{"compound": "NaMgMoF6 (sodium magnesium molybdenum fluoride)", "space_group": "P42nm, No. 102", "method": "r²SCAN+U", "theoretical density [g/cm³]": 3.73, "decomposition energy ΔEd (compound minus competing phases) [meV atom⁻¹]": 0}
{"compound": "SrRh2H6 (strontium rhodium hydride)", "space_group": "Fd-3m, No. 227", "method": "r2SCAN", "theoretical density [g/cm³]": 5.89, "E_coh per atom [eV atom⁻¹]": 3.36, "D(EF) [per eV per atom]": 0.24}
{"compound": "ZnIn3SnN5 (zinc indium tin nitride)", "space_group": "Cm, No. 8", "method": "r2SCAN", "theoretical density [g/cm³]": 6.72, "decomposition energy ΔEd (compound minus competing phases) [meV atom⁻¹]": 40, "E_coh per atom [eV atom⁻¹]": 3.63}
{"compound": "LiPt3Al5Sn", "space_group": "P3m1", "method": "r2SCAN", "theoretical density [g/cm³]": 8.33, "decomposition energy ΔEd (compound minus competing phases) [meV atom⁻¹]": 61, "E_coh per atom [eV atom⁻¹]": 4.82, "D(EF) [per eV per atom]": 0.29}